First-principles data

r2SCAN run on zinc-blende GaP (F-43m), hydrogen interstitial next to sulfur on the phosphorus site, charge 0, C3v symmetry, local vibrational mode: the highest of 3 found about its light atoms, mainly a stretch of Ga-H (remark: the neighbours' giving way would lower it by roughly 2%) finished: anharmonic fundamental wavenumber without mode coupling = 1635 1/cm, ν_anh(0→2) = 3215 1/cm, anharmonic fundamental ν01 after H → D isotopic substitution = 1174 1/cm, ν(H)/ν(D) (anharmonic) = 1.393, relative anharmonic shift from the harmonic wavenumber = -3.5 %
r2SCAN run on α-quartz GeO2 (P3121), N on O's site next to interstitial H, charge 0, C1 symmetry, local vibrational mode: the highest of 3, mainly a stretch of N-H finished: anharmonic fundamental wavenumber without mode coupling = 3265 1/cm, ν_anh(0→2) = 6371 1/cm, anharmonic fundamental ν01 after H → D isotopic substitution = 2415 1/cm, ν(H)/ν(D) (anharmonic) = 1.352, relative anharmonic shift from the harmonic wavenumber = -4.5 %